compound; symmetry; case; theory; theoretical band-gap energy [eV]
BaZn2P2; I4/mmm; (101) surface, 11.4 Å film; optB88-vdW; 0.48